DFT results

r2SCAN meta-GGA gives OSSn [Pna2₁] (remark: doubtful: it includes the strain energy of another functional's geometry) a formation energy referenced to the Pbcn phases of SnO₂ and SnS₂ of 227.5 meV atom⁻¹.